{"formula": "CoFeB2", "sg": "Pmn2_1", "case": "+1.5% uniaxial strain along [010]", "xc": "GGA-PBEsol", "density of states N(E) averaged over approximately EF ± 0.2 eV [states/eV per atom]": 0.612, "spin polarization near the Fermi level [%]": -66.11, "maximum local spin moment [μB]": 1.158, "strain energy [meV per atom]": 1.127, "uniaxial stress σ (positive in tension) [GPa]": 3.396}
{"formula": "PtTiTe4", "sg": "P2/m", "case": "at 4 GPa", "xc": "PBE+D3(BJ)", "unit cell dimension a [Å]": 5.681, "unit-cell edge length b [Å]": 3.851, "lattice parameter c [Å]": 6.539, "volumetric mass density [g/cm³]": 8.748, "average nearest-neighbor distance [Å]": 2.698, "shortest bond length from Pt to its first coordination sphere [Å]": 2.670}